First-principles data

With r2SCAN+rVV10, we obtain for As incorporated on the Se sublattice (As_Se) (site 1 of 3) in S₄Se₃Zn₇ (space group R3m) (1 in 9) a substitution energy of 2.13 eV.
Calculations on W incorporated on the Hf sublattice (W_Hf) (14-fold site) in BGe₂Hf₆ (space group P31m) (1 in 18) with HSE yield a substitution energy of 0.44 eV.
With PET-OMAD-S (machine-learned potential), we obtain for Sb substituting for Ge in Y8CGe3Te4 (space group R-3m) (1 in 6) a substitution energy of -0.49 eV.
Calculations on Zn incorporated on the Mg sublattice (Zn_Mg) in CaCl₆Li₂Mg (space group R3) (1 in 4) with r2SCAN+D3(BJ)-ATM yield a substitution energy of 2.61 eV.
Calculations on F incorporated on the O sublattice (F_O) (site 2 of 5) in K₂N₂O₅ (space group P1) (1 in 20) with HSE yield a substitution energy of -0.59 eV.
Calculations on Ru incorporated on the Cu sublattice (Ru_Cu) in Cu₂O (space group Pn3̄m) (1 in 16) with r²SCAN yield a substitution energy of 1.90 eV.
Calculations on Bi incorporated on the Sn sublattice (Bi_Sn) in Ag₂MnS₄Sn (space group I4̄) (1 in 4) with HSE (remark: doubtful: it includes the strain energy of another functional's geometry) yield a substitution energy of 1.71 eV.
With PET-MAD-S 1.6 (machine-learned potential), we obtain for Pd incorporated on the Cd sublattice (Pd_Cd) in stannite CdCu₂GeTe₄ (1 in 4) a substitution energy of 0.89 eV.
With HSE, we obtain for Fe incorporated on the Ir sublattice (Fe_Ir) (4-fold site) in AlB₂Ir₅Mg₂ (space group P4/mbm) (1 in 20) (remark: doubtful: it includes the strain energy of another functional's geometry) a substitution energy of 1.07 eV.
With GGA-PBEsol, we obtain for Ga incorporated on the Pb sublattice (Ga_Pb) (site 2 of 3) in HgPb₃Sn₂Te₆ (space group Pm) (1 in 6) a substitution energy of 0.53 eV.
Calculations on Pb incorporated on the Mg sublattice (Pb_Mg) in C₂InMgTi₄ (space group P6̄m2) (1 in 4) with GGA-PBEsol yield a substitution energy of -1.38 eV.
Calculations on Ir incorporated on the Co sublattice (Ir_Co) in CoSn₂ (space group I4/mcm) (1 in 8) with OFR2 (remark: doubtful: it includes the strain energy of another functional's geometry) yield a substitution energy of -0.59 eV.